Q: What does PET-OMat-S (machine-learned potential) give for NiCuAl2 (#99)?
A: The elastic constant C11 is 122.4 GPa, the elastic constant C12 is 133.9 GPa, the elastic constant C13 is 98.06 GPa, the elastic constant C33 is 225.5 GPa and the elastic constant C44 is 92.33 GPa.

Task: estimate the revPBE result for LiAg3 (#194) (remark: doubtful).
Answer: density of states within about 0.2 eV of the Fermi level 0.305 states/eV per atom